DFT results

Compound & Case & Method & Remark & Result \\
\hline
a Si vacancy near the interface of Si3N4 on Si(001) & 2.5 Å into the Si from interface 1, at a site bonded to 4 Si, Fermi level at the VBM of Si, against Si & HSE06 & one site in one model; includes a wider rearrangement of the stack; the carrier is trapped on other atoms nearby; its rebonding leaves an atom further out short of a bond; not converged with the cell's size; not checked against measurements & formation energy (q = +1) 2.64 eV; formation energy (q = -1) 3.71 eV \\
CHCHCHC adsorbed on Al/Cu-terminated θ-CuAl2(101) & - & rev-vdW-DF2 & this method missed its lab check & formation energy w.r.t. CH$_{4}$(g) + H$_{2}$(g) 5.41 eV \\
SiH$_{2}$Cl adsorbed on the Si-terminated NbSi$_{2}$(10$\bar{1}$2) surface pre-covered by 16.3 F nm⁻² & 1.53 nm² cell & r2SCAN+rVV10//rev-vdW-DF2 & the same calculation in rev-vdW-DF2 missed its lab check on clean surfaces; the surface itself rearranges; the layer rearranges into a higher form than its reference, and a lower one may exist; the layer has a lower arrangement that the search missed; may include a further rebuilding of the surface & reaction energy to form it from the gases SiH$_{4}$, HCl and H$_{2}$ 0.01 eV; coverage-induced change in adsorption energy from the clean surface (positive if weaker) 1.86 eV \\
interstitial H near the interfaces of ZrO$_{2}$ on an interfacial SiO$_{2}$ layer on Si(001) & 1.3 Å into the amorphous SiO2 from interface 1, the upper (001) face of Si against SiO2, bonded to 1 O at charge +1, bonded to 1 Si at charge -1, Fermi level at the VBM of Si, against H2 molecules & r²SCAN & one site in one model; not converged with the cell's size; its depth differs with its charge; not checked against measurements & formation energy (q = -1) 1.45 eV \\
Al(CH3CH(CH2)CH3)(iPr-amd) adsorbed on Al-terminated NiAl(100) & iPr-amd: N,N'-diisopropylacetamidinate & rev-vdW-DF2 & this method missed its lab check & E$_{form}$ using solid Al and CH$_{4}$, NH$_{3}$ and H$_{2}$ gases as references 5.67 eV \\
HCO adsorbate on Ru(10$\bar{1}$5) precovered with ethylcyclopentadienyl at an areal density of 1.8 nm⁻² & 1.69 nm² cell & optB88-vdW//rev-vdW-DF2 & the same calculation in rev-vdW-DF2 missed its lab check on clean surfaces & reaction energy to form it from the gases CH$_{4}$, H$_{2}$O and H$_{2}$ 0.74 eV \\
Sn_Ga point defect close to the interface of amorphous Al$_{2}$O$_{3}$ on amorphous InGa$_{3}$Zn$_{2}$O$_{8}$ & 4.3 Å into the amorphous InGa3Zn2O8 from interface 1, at a site bonded to 4 O, Fermi level at the VBM of amorphous InGa3Zn2O8, against grey Sn and α-Ga & HISS & one site in one model; includes a wider rearrangement of the stack; not converged with the cell's size; a hybrid's energy for a metal is a doubtful reference; not checked against measurements & formation energy (q = +1) -2.79 eV \\
O interstitial defect in amorphous InGaZnO$_{4}$ & at a site where it rests at charge 0 as a peroxide ion, with O bonded to Ga at 1.87 Å, Zn at 2.24 Å, and O bonded to Zn at 2.02 Å, Zn at 2.17 Å, In at 2.31 Å, Fermi level at the conduction band minimum, against ½O2 & DD-PBE0 & a learned potential made the glass; not checked against measurements, and a related check on crystals missed; a single hole may be bound too weakly; one site in one model & defect formation energy, q = -1 -0.02 eV \\